At the DFT-r2SCAN level, Y2Cr4Ga3C3 (C2/c) shows a ρ × λ (worst axis) of 62.1 ×10⁻¹⁶ Ω m².
At the r²SCAN+rVV10 level, C$_{10}$H$_{12}$CuN$_{4}$O$_{4}$ (P2$_{1}$/c) shows a volume per atom of 9.3 A^3/atom.